First-principles data

When Ca3Al2As4 in Pnnm is calculated with r²SCAN, the isochoric specific heat at 298 K is 0.438 J/(g K). When zinc-blende InP is calculated with r²SCAN+rVV10, the isochoric specific heat at 298 K is 0.308 J/(g K). When Ca2SnO4 in Pbam is calculated with r²SCAN, the isochoric specific heat at 298 K is 0.528 J/(g K). When K$_2$TiO$_3$ in No. 63 is calculated with r²SCAN, the isochoric specific heat at 298 K is 0.699 J/(g K). When Ba$_3$Ag$_2$S$_4$ in No. 12 is calculated with r²SCAN+rVV10, the isochoric specific heat at 298 K is 0.285 J/(g K). We ran r²SCAN+rVV10 on MgZn$_2$Te$_3$ in No. 9 and found that its isochoric specific heat at 298 K is 0.266 J/(g K). When Bi$_2$Si$_3$O$_9$ in No. 176 is calculated with r²SCAN, the isochoric specific heat at 298 K is 0.365 J/(g K). When K2MoO4 in C2/m is calculated with r²SCAN, the isochoric specific heat at 298 K is 0.587 J/(g K). We ran r²SCAN+U+rVV10 on MoC$_4$O$_4$F$_6$ in No. 2 and found that its isochoric specific heat at 298 K is 0.701 J/(g K). We ran r²SCAN+rVV10 on triclinic NbS$_3$ and found that its isochoric specific heat at 298 K is 0.452 J/(g K). When K$_2$NiVS$_4$ in No. 70 is calculated with r²SCAN+rVV10, the isochoric specific heat at 298 K is 0.569 J/(g K). We ran r²SCAN on fluorite CdF$_2$ and found that its isochoric specific heat at 298 K is 0.445 J/(g K). When In$_2$AlP$_3$ in No. 119 is calculated with r²SCAN, the isochoric specific heat at 298 K is 0.376 J/(g K). When LiAl(PO$_4$)(OH) in No. 2 is calculated with r²SCAN, the isochoric specific heat at 298 K is 0.899 J/(g K). We ran r²SCAN+rVV10 on churchite-(Y) (YPO$_4$·2H$_2$O) and found that its isochoric specific heat at 298 K is 0.745 J/(g K). When rhombohedral FeF$_3$ in No. 167 is calculated with r²SCAN+U, the isochoric specific heat at 298 K is 0.731 J/(g K). We ran r²SCAN on CaAl2O4 in P21/c and found that its isochoric specific heat at 298 K is 0.757 J/(g K). We ran r²SCAN+rVV10 on C$_5$H$_9$N$_2$O$_8$Tm in No. 20 and found that its isochoric specific heat at 298 K is 0.752 J/(g K). When KGaH4 in Pnma is calculated with r²SCAN, the isochoric specific heat at 298 K is 0.745 J/(g K). We ran r²SCAN+rVV10 on BaI2 in P-62m and found that its isochoric specific heat at 298 K is 0.189 J/(g K). When GdCuO$_2$ in No. 166 is calculated with r²SCAN, the isochoric specific heat at 298 K is 0.326 J/(g K). We ran r²SCAN on Ag2CuP2O7 in C2/c and found that its isochoric specific heat at 298 K is 0.462 J/(g K). We ran r²SCAN+rVV10 on Sr3P4 in Fdd2 and found that its isochoric specific heat at 298 K is 0.417 J/(g K). When LaTaO$_4$ in No. 15 is calculated with r²SCAN, the isochoric specific heat at 298 K is 0.303 J/(g K).